Calculated properties

* Ag8Ga2Al in C2/m: r2SCAN 4d-projected electron count per Ag site in the occupied bands 9.8, occupied Ag 4d band centre relative to EF -5.24 eV, 4s-projected electron count per Ga site in the occupied bands 1.4, occupied Ga 4s band centre relative to EF -6.38 eV, 4p-projected electron count per Ga site in the occupied bands 2.5, occupied Ga 4p band centre relative to EF -3.54 eV
* Ca4Mg3In in R-3m: r2SCAN 5s-projected electron count per In site in the occupied bands 1.7, occupied In 5s band centre relative to EF -5.19 eV, 5p-projected electron count per In site in the occupied bands 3.7, occupied In 5p band centre relative to EF -1.28 eV